Calculated properties

Q: What does r2SCAN+rVV10 give for the reaction H2(g) → H* + H* (dissociative adsorption) at the two atoms of one dimer (bare As and bare As) on pristine AlAs(001) c(4×4)β (the dimer is the middle one of its block, 1.28 nm² cell) (remark: other bonds change too)?
A: The ZPE(product) − ZPE(separated reactants) is 0.13 eV.

Task: estimate the r2SCAN+rVV10 result for the reaction In(CH3)3(g) → In(CH3)2* + CH3* (dissociative adsorption; the two halves go to the two atoms of one dimer) at whichever two nearby dimer atoms give the lowest path (bare Ge and bare Ge) on clean germanium (001) surface with a 2×1 reconstruction (2.56 nm² cell).
Answer: ZPE(product) − ZPE(separated reactants) 0.08 eV

Q: What does r2SCAN+rVV10 give for the reaction Si-O + NH3 → Si-NH2 + H-O of one molecule with one Si-O bond in amorphous Hf2Si2O5N2 (at one 1.61 Å bond picked for a low transition state, with the attacked Si bonded to 3 O and 1 N, and the leaving O to 1 Si and 1 Hf at an angle of 166° to the bond) (remark: a learned potential made the glass; other bonds change too; the attacked bond doesn't fully break)?
A: The ΔE_ZPE for the reaction (starting from the free gas and the empty glass) is 0.13 eV.

Q: What does r2SCAN+rVV10 give for the reaction Si-O + HF → Si-F + H-O of one molecule with one Si-O bond in non-crystalline CaMgSi₂O₆ (at one 1.6 Å bond picked for a low transition state, with the attacked Si bonded to 4 O, and the leaving O to 1 Si and 2 Ca at angles of 94° and 134° to the bond) (remark: a learned potential made the glass; other bonds change too; the attacked bond doesn't fully break)?
A: The ΔE_ZPE for the reaction (starting from the free gas and the empty glass) is 0.10 eV.

Task: estimate the r2SCAN+rVV10 result for the reaction N-H* + N-Ti(NMe2)3* → (N)2Ti(NMe2)2* + HNMe2 (later ligand exchange; following N-H* + Ti(NMe2)4 → N-Ti(NMe2)3* + HNMe2; the grafted Ti is bonded to one NH of the surface) on β-Si3N4(0001) with 6.0 NH2 and 6.0 NH per nm² (1.50 nm² cell) (remark: may be largely strain).
Answer: zero-point correction to ΔE_rxn to the separated products -0.04 eV

Q: What does r2SCAN+rVV10 give for the etch step F(g) → F (on the site's own Sn), with none of the surface's bonds parted (the first reaction of F• near the Sn-Si back bond of (*Si)2SnF2; once the site has reacted with 1 F2; Sn in place of the reacting Si atom) on (2×1) Si(100) with F on every dimer atom, one each (1.18 nm² cell) (remark: its electronic state is in doubt)?
A: The ZPVE correction to ΔE_rxn (product relative to separated reactants) is 0.04 eV.

Q: What does r2SCAN+rVV10 give for the etch step (*As)2(*AsH)InF → the surface without it + InF(g) (InF leaving; once the site has reacted with 1 HF) on InAs (110) surface, no adsorbates (1.57 nm² cell)?
A: The ZPE correction to the reaction energy with products fully separated is -0.05 eV.

Task: estimate the r2SCAN+rVV10 result for the reaction O-H* + MoO2Cl2 → O-MoO2Cl* + HCl (first ligand exchange) on hydroxylated monoclinic ZrO₂(1̄11), with 2.3 terminal OH, 2.3 bridging OH and 2.3 H₂O per nm² (1.33 nm² cell) (remark: other bonds change too).
Answer: zero-point energy correction to the reaction energy (separated reactants to separated products) -0.11 eV